Computed values

## hexagonal Co3Pd (P63/mmc)
r2SCAN results
lattice constant a: 5.174 Å
lattice constant c: 4.108 Å
density: 9.878 g/cm³
mean distance to the nearest neighbour: 2.470 Å
shortest distance between two atoms: 2.430 Å

## monoclinic beryllium diphosphide (P21/c), (001) slab, t_film = 10.3 Å
PET-OMAD-S+D3(BJ) (machine-learned potential) results
surface energy: 1.6 J/m2

## monoclinic B6P5As (Cm), neutral missing P atom (site 1 of 5), calculated in a cell of 24 atoms
PBEsol results
net spin moment of the cell: 1 μB
largest spin moment on one atom: 0.123 μB

## SrCa2Zn2, (100)-oriented film, thickness ≈ 9 Å, indices referred to the ordered cell, Ba substituted for the outermost Ca
GAM results
remark: doubtful
density of states within about 0.2 eV of the Fermi level: 0.971 states/eV per atom

## rhombohedral Hf2ZnN (R-3m), (11-20) slab, t_film = 9.6 Å
PBEsol results
surface energy: 2.2 J/m2

## tetragonal Ti5Sb3 (I4/mcm)
PET-OMat-S (machine-learned potential) results
lowest optical phonon at the zone centre (negative if imaginary): 61.32 cm⁻¹

## tetragonal Sc4RuAg (P4/mmm)
OFR2 results
density of states within about 0.4 eV of the Fermi level: 1.157 states/eV per atom

## YPd8Ga4 (C2/m), In substituting for Ga, 1 in 8
PBEsol results
remark: doubtful: it relaxed to a cell whose proportions differ from the given one's by over 8%
substitution energy: 0.8 eV